Compound	Functional	Remark	Segregation energy from the same defect in bulk TiN (negative if bound) [eV]
diffusion of the interstitial Cu along the Σ5 (001) twist grain boundary in rock-salt TiN	RPBE	not checked against measurements	-6.81